{"compound": "PbCl2-type thorium disulfide", "space_group": "No. 62", "observed": "formation enthalpy = -626.3 kJ/mol (298 K)", "method": "LDA", "remark": "doubtful: it includes the strain energy of another functional's geometry", "enthalpy of formation [eV atom⁻¹]": -2.19}
{"compound": "Ge1 Mg2 O6 Ti1", "space_group": "No. 146", "system": "neutral missing magnesium atom (site 2 of 2), 40-atom supercell", "method": "PBEsol", "mean outward relaxation of the nearest neighbours around the defect [Å]": 0.134, "greatest distance moved by any host atom [Å]": 0.190}
{"compound": "Ga2 In1 N3", "space_group": "No. 119", "system": "neutral missing gallium atom, biaxial ε_∥ = +2%, (001) plane in the ordered lattice's basis, cell size 30 atoms", "method": "HSE06@PBE", "theoretical HOMO-LUMO energy gap ΔE_HL [eV]": 0.485, "total spin magnetic moment of the cell [μ_B]": 3, "max. atomic spin moment m_s [μ_B]": 0.241}
{"compound": "scandia", "space_group": "No. 167", "system": "yttrium replacing scandium, 1 of 16 replaced", "method": "PBEsol", "lattice parameter a [Å]": 5.350, "lattice parameter c [Å]": 14.20, "average bond length at the dopant site (6 nearest neighbors) [Å]": 2.240, "volume change per atom [%]": 1.331}
{"compound": "ordered In0.5Ga0.5Se0.5Te0.5", "space_group": "No. 8", "system": "two-dimensional crystal, 2L", "method": "HSE06@PBE", "remark": "doubtful", "electron affinity (EA) [eV]": 4.05}
{"compound": "yttrium niobate", "space_group": "No. 13", "system": "neutral missing niobium atom, supercell size: 24 atoms, reference: pure elements", "method": "MACE-MPA-0 (machine-learned potential)", "E_f [eV]": 16.20}
{"compound": "Cs1 F3 Ti1", "space_group": "No. 221", "method": "PBEsol", "lattice parameter a [Å]": 4.270}
{"compound": "FeSi-type ruthenium monosilicide", "system": "copper replacing ruthenium, 1 of 32 replaced", "method": "r2SCAN", "ΔE_sub [eV]": 1.26}